Computed values

Task: estimate the TASK result for interstitial H near the interface of HfO₂/SiO₂ on Si(001) (0.2 Å into the Si from interface 1, the upper (001) face of Si against SiO₂, bonded to 2 Si at charge +1, bonded to 1 Si at charge -1) (remark: one site in one model; shallow levels aren't counted).
Answer: stable charge state q for E_F = E_V (Si) 1 e and stable charge state at the Si CBM -1 e

Q: What does ωB97X-D3(BJ) give for the reaction CuCl(g) + Si₂Cl₆(g) → Cu(SiCl₃)(g) + SiCl₄(g)?
A: The Δ_rS(298 K, 1 bar) is 9.3 J/(mol K) and the reaction zero-point energy change ΔE_ZPE is 0.6 kJ mol⁻¹.

Q: What does r²SCAN+SOC + Boltzmann transport with a constant mean free path give for LaPd2Ge2 (I4/mmm) (r2SCAN structure) (remark: the same calculation in r2SCAN missed its lab check)?
A: The weak-field ordinary Hall coefficient at 295 K with the magnetic field along the a axis is 1.82 ×10⁻¹⁰ m³/C, the ordinary Hall coefficient R_0 in the low-field limit (T = 295 K, H ∥ c, negative for electrons) is -1.39 ×10⁻¹⁰ m³/C and the ordinary Hall coefficient R_0 in the weak-field limit at 295 K, averaged over directions (negative for electron-like carriers) is 0.754 ×10⁻¹⁰ m³/C.

Q: What does PBE0-D3(BJ)//ωB97X-D3(BJ) give for the gas-phase dissociative ionization e⁻ + RuOCl3 → RuOCl2⁺ + Cl + 2 e⁻ (remark: not checked against measurements)?
A: The 0 K thermochemical threshold energy is 12.15 eV.

Task: estimate the PBEsol on r²SCAN+rVV10 geometries result for a shorted capacitor of polar (Pca21) Hf0.5Zr0.5O2 (111) between Ru(0001) electrodes (6 cation planes thick, ordered alloy, hcp Ru strained to fit the film, abrupt single-domain model, polarization counted from cubic fluorite, with 1/2 N added for each outermost cation at its top interface, polarized away from the top interface) (remark: not checked against measurements).
Answer: through-thickness electric field in the film (positive along P, negative against it) -0.5 MV/cm

Task: estimate the HSE result for tetragonal (P42/nmc) Hf₀.₅Zr₀.₅O₂ co-doped with Y on 12.5% and Ce on 6.25% of the cation sites, with compensating vacancies on 3.12% of the O sites (fully relaxed Hf₁₃Zr₁₃Y₄Ce₂O₆₂ supercell, one special quasi-random structure) (remark: the same calculation in r2SCAN+rVV10 missed its lab check; the tetragonal cell is distorted, and is tetragonal only on average; nearer to cubic than to tetragonal).
Answer: direction-averaged clamped-strain static permittivity 27.3, lowest principal low-frequency permittivity at constant strain, electronic plus ionic 26.0, intermediate principal value of the clamped static dielectric tensor 27.2 and largest principal static ε_r at constant strain 28.7

Task: estimate the HSE result for As_{N}-V_{Ga} in Ga1 N1 (ground-state configuration in each charge state) (remark: not checked against measurements).
Answer: algebraically smallest eigenvalue of P_ij, the elastic dipole tensor, in the -3 charge state with E_F at the valence-band edge (positive if the crystal expands) 12.3 eV, elastic dipole P_mid (intermediate eigenvalue, positive for outward expansion of the crystal), charge -3, E_F = VBM 16.2 eV and largest eigenvalue of the defect force-dipole tensor at charge -3, with the Fermi level at the valence band edge (positive when the defect expands the lattice) 23.6 eV

Q: What does DD-RSH-CAM give for a Mo_{Ta} center in LiNbO3-type LiTaO₃ (remark: this charge state isn't settled)?
A: The r_min(Mo–O), charge state q = +1 is 1.78 Å, the off-centre displacement of the Mo atom at charge +1 is 0.03 Å, the r_min(Mo–O), charge state q = 0 is 1.78 Å, the off-centre displacement of the Mo atom at charge 0 is 0.04 Å, the r_min(Mo–O), charge state q = -1 is 1.94 Å and the off-centre displacement of the Mo atom at charge -1 is 0.06 Å.

Task: estimate the r²SCAN+rVV10 result for the reaction N-SiH2(NHtBu)* + NH3 → N-SiH2(NH2)* + tBuNH2 (co-reactant's ligand exchange; following N-H* + SiH2(NHtBu)2 → N-SiH2(NHtBu)* + tBuNH2; the grafted Si is bonded to one NH of the surface) on β-Si₃N₄(0001) terminated with 6.0 NH₂ and 6.0 NH groups per nm² (1.50 nm² slab cell).
Answer: length of the newly formed Si-N bond in the product 1.72 Å

Q: What does r²SCAN give for an O atom (bonded to 2 In and 1 Zn; 2.68 Å from the defect) at interstitial H (charge -1; as a hydroxyl; nearest metals In at 2.6 Å, Zn at 2.6 Å, In at 2.7 Å, Zn at 2.7 Å and In at 2.8 Å) in amorphous InGaZnO_x (In/Ga/Zn molar ratio 5/1/6) (remark: such values missed their lab check; a learned potential made the glass; the structure isn't a minimum in HSE06; it may ionize in a larger cell; metals trap two of the electrons, and in HSE06 such forms are almost never as stable as charge +1)?
A: The C_Q(¹⁷O) is 5.06 MHz and the asymmetry parameter η of the electric field gradient tensor is 0.39.

Q: What does r²SCAN give for Sr_{Hf}-Hᵢ in monoclinic HfO₂ (#14) (charge -1, C1 symmetry, local vibrational mode: the 2nd highest of 2, a bend or wag of H across its bond to O)?
A: The harmonic wavenumber shift Δν for ¹⁸O-for-¹⁶O substitution at one oxygen atom 0.97 Å from the defect's hydrogen is -3.2 cm^-1.

Task: estimate the ωB97M-V/SMD//B3LYP-D4 result for the aqueous cleavage of the Ge-O bond of GeH(GeH3)2-OH (a cluster model of germanium) by HF2⁻ (3 added explicit waters, c(etchant) = 1 mol/L, associative path instead of the lowest path located) (remark: this method missed its lab check; rough, as a constrained structure stands in for a saddle).
Answer: Gibbs energy of activation at 25 °C taken as the largest increase from the reactants or any preceding minimum 52.8 kJ mol⁻¹

Task: estimate the LAK on r²SCAN geometries result for an O vacancy holding one H (charge 0; as H on metal; the missing O was bonded to 3 In and 1 Zn; nearest metals Ga at 1.7 Å, In at 1.8 Å, In at 2.3 Å, Zn at 2.9 Å and In at 3.6 Å) in amorphous InGaZnO_x (In/Ga/Zn molar ratio 2/1/1) (remark: not checked against measurements; a learned potential made the glass; this form is never the stable one in HSE06).
Answer: rms EPR linewidth ΔB_rms (whole pattern, In, Ga and H hyperfine structure) 111.4 mT, standard deviation σ of the entire In, Ga and H hyperfine pattern in ESR after removing the nucleus with the largest contribution 50.0 mT and spin PR (fraction of the ~170-atom supercell) 0.039

Task: estimate the r²SCAN+rVV10 result for In/Nb co-substituted ZrO₂ (monoclinic, P21/c) with cation fractions of 3.12% and 3.12%, respectively (fully relaxed Zr₃₀InNbO₆₄ supercell, one special quasi-random structure) (remark: not checked against measurements).
Answer: minimum pseudocubic lattice parameter 5.123 Å, intermediate pseudocubic lattice constant 5.228 Å and largest pseudocubic lattice parameter 5.286 Å

Q: What does ωB97M-V//ωB97X-D3(BJ) give for the gas-phase dissociation (SiMe2OMe)2O⁻ (in loosely held pieces) → CH3OSi(CH3)2OSi(CH3)2OCH2⁻ (rearranged) + H (parent molecule: 1,3-dimethoxytetramethyldisiloxane) (remark: not checked against measurements; the ion is at best metastable)?
A: The 0 K dissociation energy is 2.12 eV.

Q: What does r²SCAN give for a C_{O} center in β-Ga₂O₃ (#12) (O site, CN = 3 (Ga), d_avg = 1.87 Å, M = 0 μB (q = +2), 1 μB (q = +1), metastable at q = +2) (remark: one charge is never the lowest (negative U); a lower electronic state was found; such values missed their lab check)?
A: The luminescence band width at 0 K for capture of an electron by the defect with charge +2 is 0.58 eV.

Q: What does rev-vdW-DF2 give for an ordered monolayer of the phosphonic acid C12H11O3P (R-PO(OH)2 → RPO3H* + H*, R = biphenyl-4-yl, H* on a surface anion) on clean α-Al₂O₃(0001) surface (grafting density 3.41 molecules/nm², 2 per simulation cell) (remark: this kind of calculation missed its lab check; protons moved, so the layer isn't quite the equation's product; includes a rearrangement of the surface)?
A: The ML thickness (top atom of uncoated substrate to top atom of film, leaving out H) is 10.1 Å.

Q: What does r²SCAN give for an O atom (neighbours Ga at 1.89 Å (which has 4 O), Zn at 1.96 Å (4 O), Zn at 2.00 Å (4 O), Zn at 2.14 Å (4 O); 2.67 Å from the defect) at an O vacancy (charge +1; the missing O was bonded to 4 Zn; nearest metals Zn at 1.9 Å, Zn at 2.0 Å, Zn at 2.3 Å, Zn at 2.5 Å and Zn at 2.6 Å) in amorphous InGaZnO_x (In/Ga/Zn molar ratio 1/3/6) (remark: not checked against measurements; a learned potential made the glass; it may ionize in a larger cell; this form is never the stable one in HSE06)?
A: The ¹⁷O Fermi contact term is -59.3 MHz, the principal ¹⁷O hyperfine coupling constant of smallest magnitude is -53.8 MHz, the ¹⁷O hyperfine coupling A_yy (intermediate-magnitude principal value) is -53.9 MHz and the principal value of A(¹⁷O) with the largest magnitude is -70.0 MHz.

Q: What does HSE06 on r²SCAN geometries give for an O atom (neighbours Ga at 1.84 Å (which has 4 O), Ga at 1.87 Å (5 O), Ga at 1.96 Å (3 O); 2.93 Å from the defect) at an O vacancy holding one H (charge 0; as H on metal; the missing O was bonded to 3 Ga; nearest metals Ga at 1.8 Å, Ga at 2.0 Å, Ga at 2.1 Å, Ga at 3.2 Å and Ga at 3.4 Å) in gallium zinc oxide (amorphous, 5 Ga per 1 Zn) (remark: a learned potential made the glass; it may ionize in a larger cell; this form is never the stable one in HSE06)?
A: The site-projected s spin magnetisation (PAW sphere) is 0.015 electrons and the p contribution to the atom's net spin in its projector augmented-wave (PAW) sphere is 0.034 electrons.

Task: estimate the GGA-PBEsol result for the F_O substitution in the Mo(110)/amorphous SiO₂/Mo(110) sandwich containing 1.8 extra O per nm² (3.2 Å from the electrode's outer plane at interface 1, in the amorphous SiO2, at a site bonded to 2 Mo + 1 Si, 8.9×10¹³ per cm²) (remark: one site in one model; the defect moves or rebonds away from this site; includes another atom's leaving its site).
Answer: Bader electron transfer from the defect to the electrode -0.13 and Bader charge of the F atom -0.87 e

Q: What does HISS give for H_O in a-InGaO (In:Ga = 1:2) (average over sites, Fermi energy at the conduction band bottom, with respect to ½O₂ and ½H₂) (remark: a learned potential made the glass; not checked against measurements; some of its traps are shallow in r2SCAN, and may ionise in a larger cell)?
A: The formation energy in charge state -1 is 4.49 eV.

Q: What does harmonic transition-state theory on rev-vdW-DF2 give for the reaction TiCp(NH)* → Ti(Cp)* + NH* on N/Ti-terminated TiN(100) (remark: this method missed its lab check on barriers; the saddle has no imaginary mode on a rigid slab)?
A: The log10(k_f/s⁻¹) at 200 °C is -13.6, the log10(k_f/s⁻¹) at 300 °C is -8.9, the log10(k_f/s⁻¹) at 400 °C is -5.7 and the base-10 logarithm of the per-site reverse rate constant in s⁻¹ at 300 °C and unit coverages is 10.3.

Task: estimate the r²SCAN-D4/SMD//B3LYP-D4 result for the formation of Si(OSiH₃)₃(OP(O)(OH)₂) and SiH₃(OH) from H₃PO₄ and Si(OSiH₃)₄ in water (1 M undissociated species in pure water, implicit solvent only) (remark: checked against only a few measurements).
Answer: Gibbs free energy of reaction at 25 °C 16.3 kJ mol⁻¹

Task: estimate the a mean-field microkinetic model on optB88-vdW//rev-vdW-DF2 (worse than guessing on published processes) result for thermal ALD of Mo on Mo(110) from Mo(N(CH3)2)4, then chd (doses: 10 Pa for 2 s then 100 Pa for 10 s, with 5 s purges, chd: 1,3-cyclohexadiene) (remark: this model missed its lab check; the model has no sink for the precursor's carbon, so any that stays limits growth; saturation is unsure, as dense layers rebuild the surface; no growth of Mo, with solid C favoured; that may be false, as this functional puts deposition too far uphill).
Answer: net growth per cycle (GPC) of Mo at 100 °C 0.00 atoms/nm², net growth per cycle (GPC) of Mo at 200 °C 0.00 atoms/nm², net growth per cycle (GPC) of Mo at 300 °C 0.00 atoms/nm² and net growth per cycle (GPC) of Mo at 400 °C 0.00 atoms/nm²

Task: estimate the ωB97M-V//ωB97X-D3(BJ) result for gaseous BiF5 (name: bismuth pentafluoride).
Answer: F 2p weight in the excess-electron MO of the relaxed anion 60 %, Bi 6s weight in the excess-electron MO of the relaxed anion 37 % and r_rms of the extra electron's orbital in the relaxed anion 2.0 Å

Task: estimate the r²SCAN result for Nb (Im-3m) (in shear on (112) along [-1-11], other stresses relaxed).
Answer: small-strain shear modulus 24.2 GPa

Q: What does LDA give for polar o-HfO₂ co-doped on the cation sublattice with Sc (6.25%) and Ta (6.25%) (no applied stress, random alloy modelled by one Hf₂₈Sc₂Ta₂O₆₄ SQS, single-domain, axis convention: 1 the longest axis, 3 parallel to P on the fluorite-referenced branch) (remark: not checked against measurements)?
A: The piezoelectric stress constant e33 is -1.45 C/m², the piezoelectric stress constant e31 is -1.35 C/m², the piezoelectric stress constant e32 is -1.37 C/m², the piezoelectric stress constant e15 is -0.18 C/m² and the piezoelectric stress constant e24 is 0.71 C/m².

Q: What does RPBE on rescaled r²SCAN geometries give for the B-C pair (interstitial B and interstitial C) in Cu (Fm-3m) (108-site supercell, 3.87 Å apart, sharing 1 host neighbour, B beside 6 Cu, C beside 6 Cu) (remark: not checked against measurements; the lone B has another site of nearly the same energy)?
A: The binding energy of the complex (positive if association is favoured) is 0.132 eV.

Q: What does r²SCAN on r²SCAN+rVV10 geometries give for reacted HI (split into I (on Ir) and H (on O)) on p(2×2)-O/Ir(111) (0.25 ML, fcc hollow) (adsorbed at a surface density of 0.98 × 10¹⁴ per cm²) (remark: other products may be lower)?
A: The Φ (with adsorbate) is 5.18 eV.

Q: What does r²SCAN give for diffusion of the Sc vacancy along the Σ5 (210)[001] symmetric tilt grain boundary in L12 Al3Sc (remark: not checked against measurements)?
A: The migration energy along [001] is 2.15 eV, the migration energy along [12̄0] is 2.59 eV, the minimum migration barrier over directions, relative to the bulk value is -1.72 eV and the migration barrier in the easiest direction minus the bulk's, plus the segregation energy is -2.04 eV.

Task: estimate the ωB97M-V//ωB97X-D3(BJ) result for the gas-phase ion-pair formation e⁻ + Te(iPr)Cl → Te(iPr)⁺ + Cl⁻ + e⁻ (remark: not checked against measurements).
Answer: 0 K thermochemical threshold energy 7.20 eV

Q: What does ωB97M-V/SMD//B3LYP-D4 give for Si–N bond scission by aqueous HF/CH3COOH in the SiN_x model cluster Si(NH₂)₃-NHSiH₃ (associative mechanism, 3 additional explicit waters, preformed etchant complex at 1 mol/L) (remark: this method missed its lab check; the change with temperature is unreliable; probably overstates the barrier, as another protonated group would leave first; ωB97M-V's Si-N barriers are far below those from measured etch rates)?
A: The Gibbs energy of activation at 80 °C taken as the largest increase from the reactants or any preceding minimum is 29.7 kJ mol⁻¹ and the log10 of the Eyring rate constant per bond (s⁻¹) at 80 °C and 1 M preassociated etchant is 8.5.